Simulation summary

Q: What does r²SCAN give for Sr-doped tetragonal (P42/nmc) ZrO2 with Sr on 3.12% of cation sites and compensating vacancies on 1.56% of O sites (in-plane lattice fixed to the polar phase's (001) plane at 0% biaxial strain, most stable orientation of this phase, one Zr31SrO63 special quasirandom structure) (remark: not checked against measurements; the tetragonal cell is distorted, and is tetragonal only on average)?
A: The mean optical dielectric constant is 4.93.

Q: What does PBEsol give for t-HfO2 (P42/nmc) (on a (001) polar-phase template at -3% epitaxial strain, each phase in its own minimum-energy orientation) (remark: not checked against measurements)?
A: The mean optical dielectric constant is 5.18.